Simulation summary

Compound & Space group & System & Theory & Remark & Result \\
\hline
trigonal MoSSe & P-3m1, No. 164 & two-dimensional structure, 3 ML & PBE+D3(BJ) & doubtful & electron affinity χ 4.59 eV \\
TaSnSe4 & P2/m & sheet, 1 layer & LDA & - & E$_{form}$ -0.46 eV per atom \\
monoclinic Na$_2$Zn$_2$S$_3$ (010) & P2$_1$/c, No. 14 & 10.6 Å thick layer & HSE06@PBE & - & VBM depth below vacuum 5.78 eV \\
SnSi2Ge2 & Cm & - & r²SCAN & - & E$_{form}$ 0.07 eV per atom \\
monoclinic Sc$_3$Al$_2$GaN$_6$ & C2/m, No. 12 & - & GGA-PBE & - & direction-averaged hole mass m$_h$ (harmonic mean) 0.535 m_e; shear modulus (VRH average) 128.1 GPa; polycrystalline Young's modulus (Hill) 320.1 GPa; ω$_{max}$(Γ) of the simulation cell 653.3 1/cm; energy relative to the composition-weighted average of ScGaN$_2$ and ScAlN$_2$ in their R-3m forms 4.632 meV per atom; Poisson's ratio (Hill) 0.250 \\
B2 CsH (110) & - & 10.9 Å thick layer & HSE & - & electron affinity χ 0.80 eV \\
orthorhombic PdNiSi$_2$ & Pmn2$_1$, No. 31 & - & GGA-PBEsol & - & lowest zone-center optical phonon frequency (negative if imaginary) 110.3 1/cm \\
orthorhombic Na$_2$TeO$_3$ & Pma2, No. 28 & - & r²SCAN & - & a 10.51 Å; b 4.823 Å; cell length c 3.762 Å; mass density 3.861 g/cm³; mean NN distance 2.014 Å; minimum distance between any two atoms 1.890 Å \\
trigonal In$_2$GaSbAs$_2$ & P3m1, No. 156 & Cd$_{Ga}$ center, site fraction 1/4 & GGA-PBE & - & a 4.380 Å; cell length c 10.83 Å; average nearest-neighbor distance at the 4-coordinate dopant site 2.749 Å; volumetric strain based on volume per atom 1.164 % \\
rhombohedral TiCrC$_2$ (11-20) & R-3m, No. 166 & 5.9 Å thick layer & r²SCAN & doubtful & E$_{vac}$ − E$_F$ 4.28 eV \\
rutile SnO2 & P42/mnm & (100) surface, 12.1 Å film & GGA-PBE & - & mean NN distance 2.058 Å; extent of the slab's atomic coordinates along the surface normal 11.80 Å; minimum distance between any two atoms 2.021 Å \\
Al12AgAu3 & Im-3m & - & WC & - & DOS within ~0.4 eV of E$_F$ 0.409 states/eV per atom \\